Calculated properties

formula, space group, case, experimental value, theory, remark, result
AlGa3InN5, #160, "+1.6% biaxial strain in the (0001) plane, other dimensions held", -, HSE06, -, "calculated lowest direct bandgap 1.909 eV; E_strain 8.346 meV atom⁻¹; average in-plane normal stress (+ tensile, − compressive) 6.756 GPa"
zircon (ZrSiO4), -, +3% biaxial strain in the (110) plane, -, vdW-DF-C09, -, calculated lowest direct bandgap 4.723 eV
mercury(II) selenide (HgSe), #62, "-2.25% biaxial strain in the (100) plane, other dimensions held", unstrained HgSe (F-43m): band gap 0.0 eV (zero-gap material), r2SCAN+rVV10, -, calculated lowest direct bandgap 0.336 eV
Mg2Pb3Se2Te3, #44, -, -, HSE06, -, calculated lowest direct bandgap 1.367 eV
AsClSe, #156, -, -, HSE06+D3, -, calculated lowest direct bandgap 1.889 eV
pyrochlore lutetium hafnate, -, -, -, HSE06, -, calculated lowest direct bandgap 4.242 eV
argutite (germanium(IV) oxide), -, +4.5% shear strain between [001] and [100], "unstrained GeO2 (rutile, P42/mnm): band gap 4.68 eV", HLE17, -, calculated lowest direct bandgap 1.903 eV
cadmium monoxide (CdO), #160, -1% uniaxial strain along [0001], unstrained CdO (Fm-3m): smallest direct gap 2.3 eV (approximate), rSCAN, doubtful: the gap is so narrow that the bands may be crossed or inverted, calculated lowest direct bandgap 0.108 eV